Computed values

Calculations on lithium niobite [P-6m2, no. 187] with DFT-PBEsol (remark: doubtful: it includes the strain energy of another functional's geometry) yield a relative energy E_rel (reference: P63/mmc ordering) of 566.8 meV atom⁻¹.
Calculations on TiMoN2 [P3m1] with DFT-PBEsol (remark: doubtful: it includes the strain energy of another functional's geometry) yield a relative energy E_rel (reference: P63/mmc ordering) of -3.887 meV atom⁻¹.